* (0001) face of alpha-quartz SiO2 bearing 9.7 geminal silanols per square nanometer, etch step (*O)SiF3 + CF4(g) → *OCF3 + SiF4(g) (CF4 breaking the last Si-O back bond; once the site has reacted with 1 HF), simulation box with 1.44 nm² in-plane area: r2SCAN+rVV10 energy of the highest occupied state of the initial slab, referenced to vacuum -8.18 eV, E_LUMO (slab, before reaction, vs. vacuum) -1.93 eV, top of the slab's occupied states relative to vacuum at the end of the step, with any evolved gas removed -8.04 eV, slab LUMO energy vs. vacuum after reaction, with any gas-phase product removed -1.77 eV
* aqueous cleavage of the Sn-O bond of Sn(OH)3-OIn(OH)2(H2O) (a cluster model of an oxide of In, Ga, Zn or Sn, such as IGZO or ITO) by H2O2 (keeping its O-O bond), plus 3 explicit H2O, etchant conc. 1 M, route beginning with attachment of the incoming group to the metal: ωB97M-V/C-PCM//B3LYP-D4 (remark: this method missed its lab check; includes the metal's uptake of water; the metal may hold too few waters; forms with a further bridge, which can be much lower, were left out) G_rel of the reactant complex (RC) at 25 °C, with the infinitely separated reactants set to zero -85.6 kJ mol⁻¹, ΔG‡(TS1) vs. separated reactants (Sn–O formation, 25 °C) -74.3 kJ mol⁻¹, ΔG(INT1) at 25 °C relative to separated reactants (scissile bond intact, incoming non-water ligand coordinated to the metal) -98.2 kJ mol⁻¹, Gibbs free energy of the second intermediate (bond intact, new non-water ligand on the metal) relative to the separated reactants at 25 °C -97.2 kJ mol⁻¹, ΔG‡ for Sn-O bond cleavage via TS3 measured from the separated reactants at 25 °C -57.4 kJ mol⁻¹, Gibbs free energy of the product complex relative to the separated reactants at 25 °C -56.2 kJ mol⁻¹
* the reaction W(OH)F4* → WOF4* + H* on Si-terminated tetragonal WSi2(112): harmonic transition-state theory on rev-vdW-DF2 (remark: this method missed its lab check on barriers; a lower minimum than the products' lies just after the saddle) log10 kb (s⁻¹ per site, unit coverages) at 300 °C 2.1
* CH3CHC adsorbed on Ni(111): optB88-vdW//rev-vdW-DF2 (remark: the same calculation in rev-vdW-DF2 missed its lab check) reaction energy of formation from gaseous CH4 and gaseous H2 2.43 eV
* gaseous Ru(PMe3)⁺, quartet, cation of: (trimethylphosphine)ruthenium: PBE0-D3(BJ)//ωB97X-D3(BJ) (remark: the doublet is spin-contaminated, so the true gap may differ much) change in electronic energy from quartet to doublet 0.56 eV
* interstitially incorporated Li in amorphous Al2O3, q = +1, mean over supercells: r2SCAN (remark: a learned potential made the glass) Bader charge of Li at the start of migration 0.90 e, net spin moment at the start of migration 0 μ_B, d_min(Li–X), X = any atom, migration initial state 1.86 angstrom, deformation energy of the glass, initial site of the hop 0.90 eV
* single Cu adatom at a B-type step on Cu(111) with Ni in every other edge site: transition-state theory on RPBE with r2SCAN+rVV10's prefactor (remark: the same calculation in r2SCAN+rVV10 missed its lab check on barriers; the added element's arrangement is assumed) hopping rate per path for step descent at 25 °C 900000 s⁻¹, hopping rate per path for step descent at 100 °C 1.7e+07 s⁻¹, hopping rate per path for step descent at 250 °C 4.9e+08 s⁻¹, hopping rate per path for step descent at 400 °C 3.1e+09 s⁻¹
* 6-atom Ag nanocluster on the (0001) face of 4H-SiC, with one hydrogen atom bound to each outermost silicon atom, unreacted on the surface: rev-vdW-DF2 (remark: the same calculation in r2SCAN+rVV10 missed its lab check; a larger cell may hold a lower, longer shape) energy of the heaped or upright form less the flat-lying form 0.07 eV